{"formula": "C (carbon)", "sg": "Fd-3m, cubic", "case": "in uniaxial strain normal to (110), lateral lattice held", "xc": "r²SCAN", "length of the most stretched C–C bond at 15% tensile strain [Å]": 1.706, "length of the most stretched C–C bond at 18% tensile strain [Å]": 1.743}